Simulation summary

La₂AsF₂Cl in P4mm, tetragonal by PET-MAD-S 1.6 (machine-learned potential) → lowest Γ-point phonon frequency excluding acoustic modes (imaginary reported as negative) 63.85 cm^-1
HfZrTi₂N₄ in Pmmm, orthorhombic, +1.6% (010) biaxial strain by r2SCAN → lowest Γ-point phonon frequency excluding acoustic modes (imaginary reported as negative) 68.08 cm^-1